2H-MoTe2 (P63/mmc), Sn on Mo's site by DD-RSH-CAM (remark: this charge state isn't settled) => d$_{min}$(Sn–Te), q = -2 2.84 Å, off-center displacement of Sn (charge state -2) 0.20 Å